Computed values

At the rev-vdW-DF2 level, a bilayer of BiTeBr (Br-Bi-Te from the bottom) on BiTeBr (Te-Bi-Br from the bottom) sliding from AbC AcB to AbC BaC stacking (anion positions in capital letters, lowest atomic plane first) (remark: the same calculation in r2SCAN+rVV10 missed its lab check; sensitive to the choice of valence shells) shows a shear domain wall thickness in the FK model of 2.94 nm.